Calculated properties

[r²SCAN+U with independent particles and HSE06's gap, where absorption reaches 1 per μm] 2H-cuprous ferrite (P6_3/mmc), gap: HSE06, wavelength: 589, thickness: 30 (remark: by direct transitions alone, 0.15 eV above the indirect gap): photon energy at which absorption reaches 1 per μm = 1.98 eV
[r²SCAN with independent particles and HSE06's gap, where absorption reaches 1 per μm] CuSbTeSe (Cmc2_1) (remark: by direct transitions alone, 0.07 eV above the indirect gap): photon energy at which absorption reaches 1 per μm = 0.80 eV